Computed values

We ran rev-vdW-DF2 on the band of the Si-O stretch of OH bonded to Si (mixed with the motion of the slab's own bonds; the lower in wavenumber of 2 such; one mode per cell) at the reacting site before the step O-H* + (O)2Hf(C5H5)(NMe2)* → (O)3Hf(C5H5)* + HNMe2 (earlier: HfCp(NMe2)3 binds at O-H and loses NMe2 as HNMe2, then the grafted group loses NMe2 as HNMe2 to another O-H) on amorphous SiO2 with 4.1 OH per nm² (1.5 nm² cell) (remark: one small patch, and a learned potential made the glass) and found that its mean length of the stretching bonds is 1.638 Å.